{"compound": "wurtzite-structure AlN with 16.7% of its cation sites occupied by B", "system": "(0001)-oriented film at +2% biaxial strain, single Al40B8N48 special quasirandom structure, lowest unconstrained polarization-switching path found for 48 formula units", "method": "LDA", "remark": "not checked against measurements", "switching barrier Eb [meV per formula unit]": 76.1}
{"compound": "polar orthorhombic (Pca21) Hf0.5Zr0.5O2 with Ti on 12.5% of the cation sites", "system": "stress-free, one quasi-random Hf14Zr14Ti4O64 cell, uniform polarization reversal with oxygen crossing the cation planes, through Pbcm", "method": "r²SCAN+rVV10", "remark": "not checked against measurements", "switching barrier Eb [meV per formula unit]": 118.4, "energy difference between the reversed and initial states at fixed dopant positions [meV per formula unit]": 0.8, "Ps along c (ΔP/2) [μC cm⁻²]": 69.6}
{"compound": "wurtzite Al0.67Sc0.33N with Y on 2.08% of the cation sites", "system": "stress-free, one quasi-random Al31Sc16YN48 cell, lowest unconstrained path found for polarization reversal in 48 formula units", "method": "r²SCAN", "remark": "not checked against measurements", "switching barrier Eb [meV per formula unit]": 61.4}
{"compound": "ZrO2 (Pca2₁) doped with Te at 6.25% of the cation sublattice", "system": "zero stress, single Zr30Te2O64 SQS, lowest-energy unconstrained switching path found, 32 f.u. reversed", "method": "r²SCAN", "remark": "not checked against measurements", "switching barrier Eb [meV per formula unit]": 52.4}
{"compound": "polar orthorhombic (Pca21) HfO2 with Ba on 3.12% of the cation sites and compensating vacancies on 1.56% of the O sites", "system": "+1% biaxially strained (001) film, disorder represented by a single Hf31BaO63 SQS, concerted polarization flip along the tetragonal pathway", "method": "LDA", "remark": "not checked against measurements; the tetragonal structure is no minimum here, so the path may pass by others", "switching barrier Eb [meV per formula unit]": 77.8, "energy difference between the reversed and initial states at fixed dopant positions [meV per formula unit]": 44.8, "Ps along c (ΔP/2) [μC cm⁻²]": 48.7}
{"compound": "polar orthorhombic (Pca21) ZrO2 with Mg on 3.12% of the cation sites and compensating vacancies on 1.56% of the O sites", "system": "(001) film at -2% biaxial strain, one quasi-random Zr31MgO63 cell, lowest unconstrained path found for polarization reversal in 32 formula units", "method": "HSE06 on r²SCAN+rVV10 geometries", "remark": "not checked against measurements; the path passes a structure below both polar states", "switching barrier Eb [meV per formula unit]": 30.3}
{"compound": "HfO2 (Pca2₁) doped with C at 6.25% of the cation sublattice", "system": "zero stress, single Hf30C2O64 SQS, homogeneous polarization switching via the tetragonal phase", "method": "LDA", "remark": "not checked against measurements; the tetragonal structure is no minimum here, so the path may pass by others", "switching barrier Eb [meV per formula unit]": 108.7, "energy difference between the reversed and initial states at fixed dopant positions [meV per formula unit]": -1.7, "Ps along c (ΔP/2) [μC cm⁻²]": 52.6}
{"compound": "polar orthorhombic (Pca21) Hf0.5Zr0.5O2 with Ca on 3.12% of the cation sites and compensating vacancies on 1.56% of the O sites", "system": "(111) film at +1% biaxial strain, one quasi-random Zr16Hf15CaO63 cell, uniform polarization reversal with the polar and spacer layers swapping roles", "method": "LDA", "remark": "not checked against measurements", "switching barrier Eb [meV per formula unit]": 46.3, "energy difference between the reversed and initial states at fixed dopant positions [meV per formula unit]": 15.8, "Ps along c (ΔP/2) [μC cm⁻²]": 50.3}
{"compound": "polar orthorhombic (Pca21) ZrO2 with Cd on 6.25% of the cation sites and compensating vacancies on 3.12% of the O sites", "system": "σ = 0, one Zr30Cd2O62 SQS supercell, coherent polarization reversal with polar/spacer layer exchange", "method": "PBEsol", "remark": "not checked against measurements", "switching barrier Eb [meV per formula unit]": 49.2, "energy difference between the reversed and initial states at fixed dopant positions [meV per formula unit]": 40.1, "Ps along c (ΔP/2) [μC cm⁻²]": 48.6}
{"compound": "O-deficient orthorhombic Pca2_1 Hf0.75Zr0.25O2 with uncompensated vacancies on 4.69% of the O sites", "system": "zero stress, single Hf24Zr8O61 SQS, lowest-energy unconstrained switching path found, 32 f.u. reversed", "method": "HSE06 on r²SCAN+rVV10 geometries", "remark": "not checked against measurements; the saddle is unconfirmed; a path that begins at a vacancy wasn't tried", "switching barrier Eb [meV per formula unit]": 71.7}
{"compound": "polar orthorhombic (Pca21) HfO2 with Pb on 3.12% of the cation sites and compensating vacancies on 1.56% of the O sites", "system": "stress-free, one quasi-random Hf31PbO63 cell, uniform polarization reversal with oxygen crossing the cation planes, through Pbcm", "method": "LDA", "remark": "not checked against measurements", "switching barrier Eb [meV per formula unit]": 156.6, "energy difference between the reversed and initial states at fixed dopant positions [meV per formula unit]": 0.0, "Ps along c (ΔP/2) [μC cm⁻²]": 65.7}
{"compound": "polar orthorhombic (Pca21) Hf0.5Zr0.5O2 with Al on 6.25% of the cation sites and compensating vacancies on 1.56% of the O sites", "system": "0% biaxially strained (111) film, disorder represented by a single Hf15Zr15Al2O63 SQS, concerted polarization flip along the tetragonal pathway", "method": "HSE06 on r²SCAN+rVV10 geometries", "remark": "not checked against measurements; the tetragonal structure is distorted", "switching barrier Eb [meV per formula unit]": 43.4}
{"compound": "wurtzite GaN with Mg on 12.5% of the cation sites and compensating vacancies on 4.17% of the N sites", "system": "stress-free, one quasi-random Ga42Mg6N46 cell, uniform polarization reversal through the layered hexagonal structure", "method": "r²SCAN+rVV10", "remark": "not checked against measurements", "switching barrier Eb [meV per formula unit]": 355.6, "energy difference between the reversed and initial states at fixed dopant positions [meV per formula unit]": 7.7}
{"compound": "polar orthorhombic (Pca21) Hf0.5Zr0.5O2 with Yb on 6.25% of the cation sites and compensating vacancies on 1.56% of the O sites", "system": "zero stress, single Hf15Zr15Yb2O63 SQS, lowest-energy unconstrained switching path found, 32 f.u. reversed", "method": "HSE06 on r²SCAN+rVV10 geometries", "remark": "not checked against measurements", "switching barrier Eb [meV per formula unit]": 39.3}
{"compound": "wurtzite GaN with Sc on 8.33% of the cation sites", "system": "(0001) film at +1% biaxial strain, one quasi-random Ga44Sc4N48 cell, lowest unconstrained path found for polarization reversal in 48 formula units", "method": "r²SCAN", "remark": "not checked against measurements", "switching barrier Eb [meV per formula unit]": 101.7}
{"compound": "wurtzite ZnO with Mg on 25% of the cation sites, with the dopants filling whole columns along c", "system": "stress-free, Zn36Mg12O48 cell, uniform polarization reversal through the layered hexagonal structure", "method": "r²SCAN+rVV10", "remark": "not checked against measurements", "switching barrier Eb [meV per formula unit]": 68.4, "energy difference between the reversed and initial states at fixed dopant positions [meV per formula unit]": 0.0}
{"compound": "polar orthorhombic (Pca21) ZrO2 with Ba on 3.12% of the cation sites and compensating vacancies on 1.56% of the O sites", "system": "stress-free, one quasi-random Zr31BaO63 cell, uniform polarization reversal with the polar and spacer layers swapping roles", "method": "LDA", "remark": "not checked against measurements", "switching barrier Eb [meV per formula unit]": 48.1, "energy difference between the reversed and initial states at fixed dopant positions [meV per formula unit]": 29.6, "Ps along c (ΔP/2) [μC cm⁻²]": 51.0}
{"compound": "wurtzite-structure AlN with 29.2% of its cation sites occupied by Sc", "system": "zero stress, single Al34Sc14N48 SQS, lowest-energy unconstrained switching path found, 48 f.u. reversed", "method": "r²SCAN", "remark": "not checked against measurements", "switching barrier Eb [meV per formula unit]": 67.8}
{"compound": "polar orthorhombic (Pca21) ZrO2 with Al on 6.25% of the cation sites and compensating vacancies on 1.56% of the O sites", "system": "(001)-oriented film at -2% biaxial strain, single Zr30Al2O63 special quasirandom structure, lowest unconstrained polarization-switching path found for 32 formula units", "method": "HSE06 on r²SCAN+rVV10 geometries", "remark": "not checked against measurements", "switching barrier Eb [meV per formula unit]": 32.1}
{"compound": "polar orthorhombic (Pca21) ZrO2 with Bi on 18.8% of the cation sites and compensating vacancies on 4.69% of the O sites", "system": "zero stress, single Zr26Bi6O61 SQS, lowest-energy unconstrained switching path found, 32 f.u. reversed", "method": "r²SCAN+rVV10", "remark": "not checked against measurements; a more distorted form of the stress-free polar phase is lower", "switching barrier Eb [meV per formula unit]": 65.3}
{"compound": "polar orthorhombic (Pca21) Hf0.5Zr0.5O2 with Mg on 3.12% of the cation sites and compensating vacancies on 1.56% of the O sites", "system": "(001) film, -1% biaxial strain, Zr16Hf15MgO63 SQS cell, homogeneous polarization switching via Pbcm with O crossing the cation planes", "method": "PBEsol", "remark": "not checked against measurements", "switching barrier Eb [meV per formula unit]": 143.1, "energy difference between the reversed and initial states at fixed dopant positions [meV per formula unit]": 0.5, "Ps along c (ΔP/2) [μC cm⁻²]": 65.4}
{"compound": "polar orthorhombic HfO2 (space group Pca2₁)", "system": "(001) film, ε_biax = +1%, homogeneous ferroelectric switching, layer-swapping path (polar to spacer, spacer to polar)", "method": "RPA@r²SCAN on r²SCAN+rVV10 geometries", "remark": "not checked against measurements; the band's highest image may be no saddle", "switching barrier Eb [meV per formula unit]": 93.4}
{"compound": "polar Pca2₁ phase of Hf0.5Zr0.5O2 with 12.5 cat.% Lu and 12.5 cat.% Ta", "system": "zero stress, single Hf12Zr12Lu4Ta4O64 SQS, homogeneous polarization switching via the tetragonal phase", "method": "r²SCAN+rVV10", "remark": "not checked against measurements", "switching barrier Eb [meV per formula unit]": 52.8, "energy difference between the reversed and initial states at fixed dopant positions [meV per formula unit]": -2.3, "Ps along c (ΔP/2) [μC cm⁻²]": 53.7}
{"compound": "wurtzite-structure GaN with 20.8% of its cation sites occupied by B", "system": "σ = 0, Ga38B10N48 SQS (one configuration), homogeneous P reversal, wurtzite → h-BN-like → inverted wurtzite", "method": "r²SCAN+rVV10", "remark": "not checked against measurements", "switching barrier Eb [meV per formula unit]": 411.3, "energy difference between the reversed and initial states at fixed dopant positions [meV per formula unit]": 7.4}
{"compound": "polar orthorhombic (Pca21) HfO2 with Zr on 50% of the cation sites", "system": "stress-free, one quasi-random Hf16Zr16O64 cell, lowest unconstrained path found for polarization reversal in 32 formula units", "method": "r²SCAN", "remark": "not checked against measurements", "switching barrier Eb [meV per formula unit]": 61.4}
{"compound": "polar orthorhombic (Pca21) Hf0.5Zr0.5O2 with Cd on 6.25% of the cation sites and compensating vacancies on 3.12% of the O sites", "system": "stress-free, one quasi-random Hf15Zr15Cd2O62 cell, uniform polarization reversal with oxygen crossing the cation planes, through Pbcm", "method": "HSE06 on r²SCAN+rVV10 geometries", "remark": "not checked against measurements", "switching barrier Eb [meV per formula unit]": 167.8}
{"compound": "12.5% Ce-substituted polar orthorhombic ZrO2 (space group Pca21), clustered dopant configuration", "system": "no applied stress, Zr28Ce4O64 supercell, polarity inversion in 32 f.u. via the lowest-energy unconstrained route found", "method": "LDA", "remark": "not checked against measurements", "switching barrier Eb [meV per formula unit]": 13.0}
{"compound": "polar Pca2₁ phase of Hf0.5Zr0.5O2 with 12.5 cat.% Gd and 12.5 cat.% Nb", "system": "stress-free, one Hf12Zr12Gd4Nb4O64 SQS, homogeneous ferroelectric reversal, oxygen shifting across the cation planes via the Pbcm phase", "method": "HSE06 on r²SCAN+rVV10 geometries", "remark": "not checked against measurements", "switching barrier Eb [meV per formula unit]": 147.3}
{"compound": "wurtzite-structure GaN with 8.33% of its cation sites occupied by B", "system": "(0001)-oriented film at -1% biaxial strain, single Ga44B4N48 special quasirandom structure, lowest unconstrained polarization-switching path found for 48 formula units", "method": "r²SCAN+rVV10", "remark": "not checked against measurements", "switching barrier Eb [meV per formula unit]": 121.4}
{"compound": "Hf0.5Zr0.5O2 (Pca2₁) doped with Sn at 6.25% of the cation sublattice", "system": "zero stress, single Hf15Zr15Sn2O64 SQS, lowest-energy unconstrained switching path found, 32 f.u. reversed", "method": "r²SCAN+rVV10", "remark": "not checked against measurements", "switching barrier Eb [meV per formula unit]": 56.4}
{"compound": "polar orthorhombic Hf0.5Zr0.5O2 (space group Pca2₁)", "system": "(001) film, 0% biaxial strain, Hf16Zr16O64 SQS cell, homogeneous polarization switching via Pbcm with O crossing the cation planes", "method": "LDA", "remark": "not checked against measurements", "switching barrier Eb [meV per formula unit]": 150.6, "Ps along c (ΔP/2) [μC cm⁻²]": 66.8}
{"compound": "wurtzite-structure AlN with 16.7% of its cation sites occupied by Lu", "system": "(0001)-oriented film at -3% biaxial strain, single Al40Lu8N48 special quasirandom structure, lowest unconstrained polarization-switching path found for 48 formula units", "method": "HSE06 on r²SCAN+rVV10 geometries", "remark": "not checked against measurements", "switching barrier Eb [meV per formula unit]": 76.9}